Simulation summary

PBE run on Mn2Co3Ni3 in P-4m2, No. 115, uniaxial strain ε = +1% along [001] finished: volume = 11 Å³/atom